CuCdCr<sub>4</sub>O<sub>8</sub> (I-4m2, no. 119) was studied in r²SCAN+U, where its V/N equals 10.8 Å3/atom.

Within r²SCAN, Y3Ag2Si4 (C2/m) is found to have a V/N of 20.2 Å3/atom.

C<sub>16</sub>H<sub>16</sub>BrNO (P2<sub>1</sub>, no. 4) was studied in r²SCAN+rVV10, where its V/N equals 9.6 Å3/atom.

Within r²SCAN, La<sub>2</sub>YRhO<sub>6</sub> (P2<sub>1</sub>/c, no. 14) is found to have a V/N of 13.8 Å3/atom.

Ca<sub>2</sub>IrZn<sub>3</sub>Ga<sub>4</sub> (P-4m2, no. 115) was studied in r²SCAN, where its V/N equals 18.5 Å3/atom.

Zr<sub>4</sub>IrCu (Cmmm, no. 65) was studied in r²SCAN, where its V/N equals 19.3 Å3/atom.

Within r²SCAN, Cu<sub>3</sub>Se<sub>4</sub> (C2/m, no. 12) is found to have a V/N of 18.6 Å3/atom.

Within r²SCAN+U, K<sub>2</sub>MnP<sub>2</sub>O<sub>7</sub> (P2<sub>1</sub>/c, no. 14) is found to have a V/N of 13.5 Å3/atom.